Calculated properties

We ran HISS on complex of one oxygen vacancy and 2 hydrogen atoms near the a-HfO2/a-Al2O3 interface (d_int = 0.1 Å (in a-Al2O3, from interface #1)) (remark: one site in one model; the defect moves or rebonds away from this site; a lower structure may be missing; a nearby site is lower; a lower state of another sort isn't counted; not checked against measurements) and found that its passivation energy gain relative to 2 free H atoms (positive = bound), for charge +2 both with and without the added atoms is 3.29 eV.
We ran HISS on an N vacancy decorated with 2 H atoms in the interfacial region of Si3N4 on Si(001) (d_int = 3.7 Å (in a-Si3N4, from interface #1)) (remark: one site in one model; not checked against measurements) and found that its passivation energy gain relative to 2 free H atoms (positive = bound), for charge 0 both with and without the added atoms is 4.25 eV.